amorphous Ge₀.₃₆Sb₀.₀₆Te₀.₅₈ by a learned potential → mass density 5.559 g/cm3, number density 31.154 atoms/nm³, average coordination number 3.041
amorphous Si₀.₆Sr₀.₂₄Ca₀.₁₆O₁.₆ by r2SCAN+rVV10 (remark: a learned potential made the glass; this method failed its lab check; its conductivities tend to be low) → thermal conductivity at 300 K from Allen-Feldman theory 0.692 W/m·K, thermal diffusivity κ/(ρc) at 300 K 0.358 mm²/s
amorphous boron aluminum oxynitride (Al/(B+Al) = 0.37, N/(N+O) = 0.24) by r2SCAN+rVV10 (remark: a learned potential made the glass) → compressional wave velocity 7.31 km s⁻¹, transverse sound speed cT 3.98 km s⁻¹
amorphous Ti₀.₅Nb₀.₃Ge₀.₂O₂.₁₅ by r2SCAN+rVV10 (remark: a learned potential made the glass) → mass density 4.047 g/cm3, Young's modulus 81.300 GPa, average cation coordination 5.182, average distance between bonded atoms 1.903 Å, E_form -2.832 eV per atom